Calculated properties

Crystal & Symmetry & Functional & Remark & Energy of formation [eV/atom] \\
\hline
Au$_{3}$K$_{3}$P$_{2}$ & #166 & GAM & doubtful: it includes the strain energy of another functional's geometry & -0.38 \\